hybrid DFT (HSE06) gives a scandium atom occupying a zirconium lattice site neighboring hydrogen in an interstitial position (Sc_Zr–H_i) in monoclinic O2Zr (P21/c, #14) (charge +1, spin 1/2, about C1 symmetry, nucleus: O with 2 Zr at 2.18 to 2.21 Å and 1 Sc at 2.27 Å, with the most spin) (remark: a lower, rearranged state exists) a p-projected spin magnetization within the atom's PAW sphere of 0.656 electrons.
hybrid DFT (HSE06) gives a barium atom occupying a hafnium lattice site neighboring lithium in an interstitial position (Ba_Hf–Li_i) in monoclinic HfO2 (P21/c, #14) (charge 0, spin 1/2, about C1 symmetry, nucleus: O with 1 Li at 1.96 Å, 2 Hf at 2.00 to 2.09 Å, 1 O at 2.06 Å and 1 Ba at 2.51 Å, 2.06 Å from the atom with the most spin) (remark: this charge is never the stable one) a p-projected spin magnetization within the atom's PAW sphere of 0.312 electrons.
hybrid DFT (HSE06) predicts that a carbon atom occupying an oxygen lattice site neighboring a lanthanum atom occupying an aluminum lattice site (CO–LaAl) in α-Al2O3 (charge -1, spin 1/2, about C1 symmetry, nucleus: O with 3 Al at 1.80 to 1.93 Å and 1 La at 2.19 Å, 4.26 Å from the atom with the most spin) has a p-projected spin magnetization within the atom's PAW sphere of 0.011 electrons.
hybrid DFT (HSE06) predicts that Al on Ge's site next to F on O's site in alpha-quartz GeO2 (P3121) (charge -1, spin 1/2, about C1 symmetry, nucleus: O with 2 Ge at 1.73 to 1.79 Å, 1.79 Å from the atom with the most spin, the lower in isotropic coupling's size of 2 such) (remark: this charge is never the stable one) has a p-projected spin magnetization within the atom's PAW sphere of 0.070 electrons.